Calculated properties

transition-state theory with Eckart tunneling on ωB97M-V//ωB97X-D3(BJ) predicts that the gas-phase protolysis PtH(MeCp)(CH3)2 + H2 → PtH2(MeCp)(CH3) + CH4 (remark: this method missed its lab check on rates; part of the path wasn't followed, so the barrier may be higher) has a log10 of the per-collision reaction probability at 100 °C in the high-pressure limit of -29.6, a log10 of the per-collision reaction probability at 200 °C in the high-pressure limit of -24.1, a log10 of the per-collision reaction probability at 300 °C in the high-pressure limit of -20.4 and a log10 of the per-collision reaction probability at 400 °C in the high-pressure limit of -17.9. B3LYP-D4/C-PCM with no outer waters predicts that [BiBr(H$_{2}$O)$_{7}$]²⁺ dissolved in water (spin singlet, dodecahedral coordination) has a d(O–H) of the most positively charged hydrogen of 0.972 Å, an E$_{ZPE}$ of 443.6 kJ mol⁻¹ and a co-ordination number of the bismuth centre of 8. ωB97M-V//r2SCAN+rVV10 gives CH$_{3}$ precursor or reactant on an unpassivated monoclinic ZrO$_{2}$($\bar{1}$11) surface (adsorbed as the whole molecule, 0.75 per square nanometre) (remark: not checked against measurements) an electronic adsorption energy ΔE$_{ads}$, exothermic negative of -0.48 eV. PBEsol on rescaled r2SCAN geometries predicts that a self-supporting film (orientation (11$\bar{2}$0), thickness 0.65 nm) of MoP in P$\bar{6}$m2 (slab of 4 atomic layers, ordered N adlayer (5.6 atoms/nm²) on the top surface) (remark: not checked against measurements) has a nitrogen adsorption energy ΔE$_{ads}$ per adatom (referenced to ½ N$_{2}$, negative if favorable, without zero-point correction) of -0.55 eV. PBEsol on HSE06 geometries gives a complex of O-site C and Al-site Si (CO–SiAl) in sapphire (Al$_{2}$O$_{3}$) (charge +2, spin 1/2, about C1 symmetry, nucleus: O with 1 Si at 1.78 Å and 3 Al at 1.86 to 2.13 Å, 2.63 Å from the atom with the most spin) an isotropic ¹⁷O hyperfine constant A$_{iso}$ of -8.60 MHz, an A$_{dip}$(¹⁷O) (A∥ = A$_{iso}$ + 2A_dip) of -5.12 MHz and a net spin within the atom's Voronoi cell of 0.031 electrons. r2SCAN+rVV10//rev-vdW-DF2 predicts that the reaction SiH4* → SiH3* + H* on Rh(111) precovered with 2.5 Me-amd per nm² (1.57 nm² cell, Me-amd: N,N'-dimethylacetamidinate) (remark: the same calculation in rev-vdW-DF2 missed its lab check on clean surfaces' barriers; it may split as it lands; the path may rise further; only an estimate, as no saddle converged; the slab's lower magnetic state isn't used) has an activation energy from the adsorbed reactant of 0.06 eV. PBEsol predicts that Hf at the Σ17 (530)[001] symmetric tilt boundary in bcc Mo (1 solute atom per 0.87 nm²) (remark: only its sign in r2SCAN was checked against measurements) has an effect of solute on work of separation, per solute atom, Rice-Wang (positive = cohesion-enhancing, negative = embrittling), ground-state solute site on either fracture surface of -0.41 eV. HISS gives Ti-site Ag (AgTi) in antiferrodistortive O$_{3}$SrTi (μ$_{tot}$(q = -2) = 1 μB, μ$_{tot}$(q = -3) = 0 μB) (remark: depends on the cell's size; may include a distortion of the host itself; such values missed their lab check) an emission FWHM at 0 K for hole capture in charge state -3 of 0.50 eV. HSE06 on r2SCAN geometries predicts that the recoil ejection of SiH3 from the surface of dimerized Si(100) (2×1) precovered with one H per dimer atom and loaded with an additional 5.1 HCl per nm² (whole SiH$_{3}$ group kicked along the outward surface normal, 1 Si–Si bond to the surface, group's Si atom 2.39 Å below the topmost atom, 1.18 nm² cell, 0 K) (remark: the same calculation in r2SCAN missed its lab check on differences between elements' cohesive energies) has an energy to remove a neutral SiH$_{3}$ fragment to infinity without any relaxation of 2.79 eV. ωB97M-V/SMD//B3LYP-D4 gives the H$_{3}$PO$_{4}$-facilitated splitting of the Si–N linkage of Si(NH$_{2}$)$_{3}$-NH$_{2}$ (a molecular model of silicon nitride) by water in aqueous media (associative attack at 1 molar etchant, with 3 more water molecules included explicitly) (remark: this method missed its lab check; the change with temperature is unreliable; ωB97M-V's Si-N barriers are far below those from measured etch rates) a Gibbs free energy barrier at 80 °C (largest rise from the reactants or any preceding minimum) of 37.9 kJ mol⁻¹, a log10 of the Eyring rate constant per bond (s⁻¹) at 80 °C and 1 M etchant of 7.3, a Gibbs free energy barrier at 160 °C (largest rise from the reactants or any preceding minimum) of 37.8 kJ mol⁻¹ and a log10 of the Eyring rate constant per bond (s⁻¹) at 160 °C and 1 M etchant of 8.4. HSE06 predicts that a complex of O-site N and Hf-site Sc (NO–ScHf) in ferroelectric orthorhombic HfO$_{2}$ (lowest formation energy configuration for each q) (remark: not checked against measurements) has a ΔE^f (q = +2, E$_{F}$ = E$_{v}$, hydrostatic, ΔV/V$_{0}$ = -1.5%) of 71 meV, a ΔE^f (q = +2, E$_{F}$ = E$_{v}$, hydrostatic, ΔV/V$_{0}$ = +1.5%) of -84 meV, a ΔE$_{form}$ (-2% biaxial strain, (001) plane, q = +2, E$_{F}$ at VBM) of 158 meV, a ΔE$_{form}$ (+2% biaxial strain, (001) plane, q = +2, E$_{F}$ at VBM) of -195 meV, a formation energy relative to the unstrained crystal at -1% strain under [100] uniaxial stress, charge +2, Fermi energy at the valence band edge of 2 meV and a formation energy relative to the unstrained crystal at +1% strain under [100] uniaxial stress, charge +2, Fermi energy at the valence band edge of -6 meV. B3LYP-D4/C-PCM with no outer waters predicts that the aqueous [TeF$_{4}$(H$_{2}$O)] complex (distorted square pyramid, spin multiplicity 1) has a largest harmonic vibrational wave number ν̃ of 3779 cm-1. HSE06 on r2SCAN+rVV10 geometries gives an SnS-type monolayer of Si2SeTe (Si and Se above, Si and Te below) (relaxed from a polar start) (remark: not checked against measurements; another form is lower than the polar one) a theoretical bandgap energy of 1.0 eV. DD-r2SCAN predicts that O-site C (CO) in HfO$_{4}$Zr in Pc (on the O sublattice with 1 Hf and 2 Zr neighbours, average bond length 2.11 Å, total magnetization 0 μB for q = 0 and 1 μB for q = -1, in a metastable structure at q = -1) (remark: one charge is never the lowest (negative U)) has a (0/-) level relative to the valence band maximum of 3.34 eV and a (0/-) level's depth below the conduction band minimum of 2.99 eV. HSE06 predicts that a C dangling bond (backed by three Si) with B in place of the C near the interface of SiO2 on the polar faces of 4H-SiC (1.0 Å into the 4H-SiC from interface 2, the C face, (000-1), of 4H-SiC against SiO2) (remark: one site in one model; this method missed its lab check) has an isotropic B-11 hyperfine coupling constant of the atom with the largest spin density, charge state +1 of 7.0 MHz. harmonic transition-state theory on optB88-vdW//rev-vdW-DF2 predicts that SiHCl$_{3}$(ads) → SiCl$_{3}$(ads) + H(ads) over O-precovered (12.3 per nm²) Ru/Si-terminated RuSi(110) of the CsCl type (0.97 nm² surface supercell) (remark: the same calculation in rev-vdW-DF2 missed its lab check on clean surfaces' barriers; the surface itself rearranges; the layer rearranges into a lower form than its reference; the layer has a lower arrangement that the search missed; the barrier may be too high, as the path starts above the reactants' lowest state; counts from the reactant's rearranged layer; the top may be too high, as its layer is in a higher form than the reactant's; the search may have missed a lower arrangement of the layer; may include a further rebuilding of the surface; may be too fast, as any rise to the separated fragments isn't counted) has a log10(k$_{1}$/s⁻¹), forward step, T = 200 °C of -7.3, a log10(k$_{1}$/s⁻¹), forward step, T = 300 °C of -3.9 and a log10(k$_{1}$/s⁻¹), forward step, T = 400 °C of -1.5.